DFT results

We ran PBE, for the best-conducting or the mean polarisation on LiMgPd (Pnma) (wavelength: 633, thickness: 10) and found that its E_pl of the lowest plasmon mode (best-conducting or average polarization) is 7.28 eV.